DFT results

compound	symmetry	case	method	remark	result
NiSi2	Fm-3m	cubic fluorite, shear plane (001), shear direction [100], all other σ_ij = 0	RPBE	the same calculation in r2SCAN missed its lab check	ideal shear strength (first peak of the true stress) 8.30 GPa
ZnO	P6_3mc	B4 phase, fixed isotropic pressure 8 GPa, shear plane (0001), shear direction [1-100], all other stresses relaxed, hydrostatic state as the reference for stress and strain	HSE06 on r2SCAN geometries	not checked against measurements	ideal shear strength (estimated at r2SCAN's peak strain) 7.24 GPa
IrSi	Pnma	MnP prototype, b < a < c setting, pure shear stress on (100) along [010], other strains free to relax	DFT (PBEsol)	the same calculation in r2SCAN missed its lab check	ideal shear strength (first peak of the true stress) 11.2 GPa
MoSi2	P6_222	C40 structure, (11-21)[1-100] shear, all other stress components relaxed	DFT (PBEsol)	the same calculation in r2SCAN missed its lab check; treated as a metal, though r2SCAN gives it a small gap	ideal shear strength (first peak of the true stress) 23.5 GPa